crystal; space group; theory; remark; alloy formation enthalpy from the Cm parent compounds MgZn5S2Se4 and MgZn5Te2Se4 [meV/atom]
MgZn5TeSSe4; Cm; hybrid DFT (HSE06); doubtful: it includes the strain energy of another functional's geometry; 18.79